DFT results

Compound  Theory  Remark  Result
amorphous O-Ga (40 at.% Ga, balance O)  r2SCAN+rVV10  a learned potential made the glass  harmonic specific heat at 100 K 0.200 kJ/(kg K); harmonic specific heat at 150 K 0.302 kJ/(kg K); harmonic specific heat at 200 K 0.383 kJ/(kg K); harmonic specific heat at 250 K 0.445 kJ/(kg K); harmonic specific heat at 300 K 0.492 kJ/(kg K); harmonic specific heat at 400 K 0.552 kJ/(kg K)
amorphous Ni$_{0.65}$Ta$_{0.3}$B$_{0.05}$  r2SCAN  a learned potential made the glass; some cells are partly ordered; this method failed its lab check  κ$_{tot}$ at 600 K 9.52 W/(m·K)